Simulation summary

[r²SCAN] Ni₄Cu₃Zn(100) surface (space group I4/mmm, tetragonal), 9.9 Å thick layer (remark: doubtful: the cells may be in different spin or electronic states, so their differences needn't come from the stated change): WF = 5.0 eV
[GGA-PBEsol] Li₄CuNCl₂ (space group Immm, orthorhombic): V/N = 15 A^3/atom
[HSE] Zr2TiNb2N5 (space group I4mm), (110) surface, 6.6 Å film: calculated energy band gap = 0.0 eV
[HLE17] Ir₄CuAl₅ (space group P4/mmm, tetragonal): electronic density of states near the Fermi level (within about 0.2 eV) = 0.233 states/eV per atom
[HSE] ScPt₂Zn(101̄0) surface (space group P6₃/mmc, hexagonal), 11.1 Å thick layer (remark: doubtful: it includes the strain energy of another functional's geometry): surface formation energy = 1.9 J m-2
[SOGGA] MgYAl (space group P63/mmc), (10-10) surface, 8.7 Å film: calculated energy band gap = 0.0 eV
[GGA-PBEsol] RuPtNi₂Si₈ (space group P1̄, triclinic), neutral Ni antisite on the Si site (next to 3 Ni, 1 Ru and 6 Si), relative to the pure elements, supercell of 36 atoms: energy of formation = 0.1 eV
[DFT-LDA] Ba₃SbClBr₂ (space group P4/mmm, tetragonal): V/N = 40 A^3/atom
[SG4] Ge₅Se₆ (space group C2/m, monoclinic), neutral Ge vacancy (site 1 of 3), calculated in a cell of 33 atoms: electronic density of states near the Fermi level (within about 0.4 eV) = 0.441 states/eV per atom
[GGA-PBEsol] Cd2Hg3Se2TeS2 (space group Pm): enthalpy of mixing ΔH_mix from the R3m end members Cd₂Hg₃Se₂Te₃ and Cd₂Hg₃Se₂S₃ = 15.99 meV/atom
[optB88-vdW] Sc₂ZnSnN₄ (space group Pm, monoclinic), Zn-site Cd, sublattice concentration 1/4: calculated widest band gap in the vicinity of the Fermi level = 0.890 eV, calculated occupied-unoccupied gap = 0.890 eV
[EAM (force field)] MoFePtNi (space group I4̄m2, tetragonal): elastic stiffness c11 = 106.1 GPa, elastic stiffness c12 = 182.7 GPa, elastic stiffness c13 = 151.4 GPa, elastic stiffness c33 = 240.9 GPa, elastic stiffness c44 = 75.47 GPa
[HSE] TaNb₈ (space group I4/mmm, tetragonal), neutral interstitial N, 27-atom cell, Ta-rich growth conditions (remark: doubtful: it includes the strain energy of another functional's geometry): energy of formation = -3.1 eV
[r²SCAN] InAu₂SnBi (space group C2/m, monoclinic): electronic density of states near the Fermi level (within about 0.2 eV) = 0.395 states/eV per atom
[HSE06+D3(BJ)] Bi3SbSTe5 (space group Cm), neutral Cu interstitial, 30-atom cell: calculated widest band gap in the vicinity of the Fermi level = 0.590 eV, calculated occupied-unoccupied gap = 0.000 eV
[HSE] B5PAs2Sb2 (space group Imm2), (010) surface, 6.9 Å film: calculated direct gap Eg,dir = 1.253 eV
[r²SCAN] Pt₅Ni (space group Cmmm, orthorhombic) (remark: doubtful): V/N = 15 A^3/atom
[r2SCAN+SOC] MgCdZn4O6 (space group P3), Li substituting for Zn (site 1 of 2), 1 in 12 (remark: doubtful: it includes the strain energy of another functional's geometry): energy of substitution = 1.0 eV
[r²SCAN] CoTeS, S-site B in a sheet, sublattice concentration 1/12: unit-cell edge length a = 3.369 Å, thickness between the outermost atoms = 2.838 Å, average distance from the impurity site to the 3 nearest atoms = 1.995 Å, per-atom area change ΔA/A0 = 0.307 %
[OFR2] ordered PtS₀.₄Se₀.₆Te (space group P3m1, trigonal): electronic density of states near the Fermi level (within about 0.4 eV) = 0.331 states/eV per atom
[DFT-LDA] SnGe2 (space group I41/amd), (001) surface, 4.5 Å film, hydrogen-capped: electron affinity χ = 2.6 eV
[GGA-PBEsol] La₅YNi₄Au₄ (space group P1̄, triclinic): electronic density of states near the Fermi level (within about 0.4 eV) = 0.730 states/eV per atom, enthalpy of mixing ΔH_mix from the C2/m end members La₃Ni₂Au₂ and Y₃Ni₂Au₂ = 8.647 meV/atom
[r²SCAN] AgGaBr₂I₂ (space group P1, triclinic), neutral Ag vacancy, calculated in a cell of 30 atoms: total spin magnetic moment of the cell = 0.966 Bohr magnetons, largest on-site spin moment = 0.097 Bohr magnetons
[HSE] Cd₆SSe₅(101̄0) surface (space group P31m, trigonal), 12.8 Å thick layer: calculated energy band gap = 2.2 eV